Calculated properties

TiZr2HfO8 [P2/m, no. 10], +2% isotropic strain within the (001) plane; PBE0; computed band gap 4.64 eV